Computed values

Formula & Symmetry & System & Theory & Remark & Result \\
\hline
(10-10) Ga5RhZr3 surface & P-62m & 17.2-Å-thick slab & PBEsol & - & surface energy 1.67 J/m² \\
AlAs6In5 & R3 & neutral arsenic-site vacancy (site 4 of 4), 48-atom supercell, elemental reference states & PBEsol & doubtful & defect formation energy 2.35 eV \\